At the RPBE//rev-vdW-DF2 level, the reaction Ru(cyclo[C(CH2CH2)CHCHCHCH])(dmpd)* → Ru(dmpd)* + cyclo[C(CH2CH2)CHCHCHCH]* on Ru(10-11) (dmpd: 2,4-dimethylpentadienyl) (remark: this method puts whole depositions too far uphill) shows a reaction energy with each species adsorbed separately of -0.28 eV.

According to rev-vdW-DF2, the reaction H2O* + Br* → HBr* + OH* on Mo(110) (remark: not checked against measurements) has a reaction energy with each species adsorbed separately of 1.12 eV.